DFT results

When SnAgCa₃ (space group Cmcm) is calculated with DFT-r2SCAN, the lightness (L*) is 79, the redness (a*) is 4, the CIELAB yellow-blue coordinate b* is 11 and the colour coordinate C* (CIELAB) is 12.

When Zn₉Au₃Y (space group C2/m) is calculated with DFT-r2SCAN, the C_abs/V of a small sphere in water (400–700 nm) is 19 μm²/μm³ and the C_abs/V of a small sphere in water (700–1350 nm) is 2.8 μm²/μm³.